Computed values

Within r²SCAN, Ba2Au4In3Sn (P-4m2) is found to have a mean Bader basin volume (Ba) of 27.5 Å³, a mean Bader basin volume (Au) of 29.1 Å³, a mean Bader basin volume (In) of 22.4 Å³ and a mean Bader basin volume (Sn) of 25.5 Å³. Within r²SCAN, Zr3Ni4 (R-3) is found to have a mean Bader basin volume (Zr) of 13.7 Å³ and a mean Bader basin volume (Ni) of 16.7 Å³. tetragonal Cu4Au2Al (I4/mmm) was studied in r²SCAN, where its mean Bader basin volume (Cu) equals 13.0 Å³, its mean Bader basin volume (Au) equals 22.2 Å³ and its mean Bader basin volume (Al) equals 6.5 Å³. Within r²SCAN, tetragonal Pd12Al3Bi (P4/mmm) is found to have a mean Bader basin volume (Pd) of 16.9 Å³, a mean Bader basin volume (Al) of 7.4 Å³ and a mean Bader basin volume (Bi) of 18.2 Å³. cubic Zr2Ir6B (Fm-3m) was studied in r²SCAN, where its mean Bader basin volume (Zr) equals 11.4 Å³, its mean Bader basin volume (Ir) equals 17.2 Å³ and its mean Bader basin volume (B) equals 5.1 Å³. MnSn2O6 (P42/mnm) was studied in r²SCAN+U, where its mean Bader basin volume (Mn) equals 6.8 Å³, its mean Bader basin volume (Sn) equals 9.8 Å³ and its mean Bader basin volume (O) equals 12.3 Å³. Within r²SCAN, Tl2Cr2GeS6 (C2/m) is found to have a mean Bader basin volume (Tl) of 29.7 Å³, a mean Bader basin volume (Cr) of 9.7 Å³, a mean Bader basin volume (Ge) of 10.8 Å³ and a mean Bader basin volume (S) of 24.8 Å³. Within r²SCAN, Hf3Fe2Ga6 (Pmmn) is found to have a mean Bader basin volume (Hf) of 14.8 Å³, a mean Bader basin volume (Fe) of 13.7 Å³ and a mean Bader basin volume (Ga) of 17.3 Å³. Within r²SCAN, monoclinic Ca3Ga2Si4 (C2/m) is found to have a mean Bader basin volume (Ca) of 14.3 Å³, a mean Bader basin volume (Ga) of 22.7 Å³ and a mean Bader basin volume (Si) of 25.1 Å³. Ga3Al2 (Fdd2) was studied in r²SCAN, where its mean Bader basin volume (Ga) equals 20.0 Å³ and its mean Bader basin volume (Al) equals 13.5 Å³. Sn2SeS (R-3m) was studied in r²SCAN+rVV10, where its mean Bader basin volume (Sn) equals 22.8 Å³, its mean Bader basin volume (Se) equals 29.8 Å³ and its mean Bader basin volume (S) equals 26.6 Å³. rhombohedral ScCoIr2Ga4 (R-3m) was studied in r²SCAN, where its mean Bader basin volume (Sc) equals 11.2 Å³, its mean Bader basin volume (Co) equals 11.5 Å³, its mean Bader basin volume (Ir) equals 22.1 Å³ and its mean Bader basin volume (Ga) equals 13.1 Å³.